Formula  Space group  System  Theory  Remark  Electron band mass [m_e]  measured
rhombohedral KNbO3  R3m  -  PBEsol  -  0.65  -
Cd4HgTe5  R3m  -  PBE  doubtful: the gap is so narrow that the bands may be inverted  0.03  -
CdZnC4N4S4  I-4  uniaxial strain ε = -1.2% along [001]  PBEsol  doubtful  2.53  -
GeSiO4  Cmmm  on the lattice of SnSiO4  PBE  -  0.19  -
ZnSnSi2O7  C2  -  mBJ  -  0.49  -
beta-Si3N4  -  (11-20) biaxial strain, ε∥ = +2.25%, ε⊥ = 0  PBEsol  -  0.50  Si3N4 (amorphous): electron mass 0.5 m_e (film, approximate value)
LuBiAl2O6  R3  +2.4% biaxial strain in the (0001) plane  PBE  -  0.46  -
Pb2SnTiO6  Imm2  -  PBEsol+U  doubtful  0.42  -
WMoO6  Pmm2  +1.5% biaxial strain in the (010) plane, other dimensions held  PBE  doubtful: the gap is so narrow that the bands may be inverted  0.23  -
In2PI  P-6m2  at 1 GPa  LDA  doubtful: the gap is so narrow that the bands may be inverted  1.28  -
HfSnSi2O8  Pm  (001)-plane biaxial strain: +3%  AM05  -  0.38  -
HgZn3Se2Te2  Pmm2  -  WC  doubtful: the gap is so narrow that the bands may be inverted  0.04  -
WMo3Te8  P-6m2  uniaxial strain ε = +1% along [0001]  rev-vdW-DF2  -  0.49  -
ZrTi3O8  Cmmm  -  r²SCAN+D3(BJ)-ATM  doubtful  1.07  -
InAgTi2O6  I-42m  -  LDA  -  0.40  -
GeSnI4  -  atomically thin sheet, -0.75% in-plane biaxial strain  PBEsol+D3  -  0.26  -
KYTi2O6  P4/mmm  -  TPSS  doubtful  0.58  -
zinc-blende CdTe  F-43m  -  LDA  -  0.05  electron mass 0.11 m_e (zincblende, 300 K)
Na6AsPS4Se4  P1  (001)-plane biaxial strain: +0.5%  PBEsol  -  0.50  -
MgSiTa2O8  P2  -  PBE  -  1.67  -
Al2O3  Pnnm  P = 4 GPa  PBEsol  -  0.41  -
α-quartz SiO2  -  (0001)-plane biaxial strain: +0.5%  PBEsol  -  0.50  SiO2 (amorphous): electron mass 0.5 m_e (film, tunnelling effective mass, thermally grown thin oxide, Fowler-Nordheim tunnelling)
Al2S3  R-3c  -  PBE  -  0.46  -
Pb2SnTiS6  Amm2  -  PBEsol  -  1.12  -
TiBr4  C2/c  (001)-plane biaxial strain: -1.2%  PBE  -  3.57  -
NbOBrI  -  atomically thin sheet  PBEsol  -  0.60  -
CaCO3  Pnma  -  r²SCAN+D3(BJ)  -  1.31  -
K3Bi  Fm-3m  P = 2 GPa  LDA  -  0.09  -
Li2O  Fm-3m  at 1.5 GPa  PBE  -  0.52  -
Cu5Cl4Br  I4/mmm  -  PBE  -  0.24  -
Cd2SSe  Cm  sheared by +4.5% between the [100] and [010] axes  GLLB-SC  -  0.13  -
WMoS2Se2  Cm  -  GFN1-xTB (tight binding)  doubtful: it relaxed to a cell whose proportions differ from the given one's by over 8%  1.17  -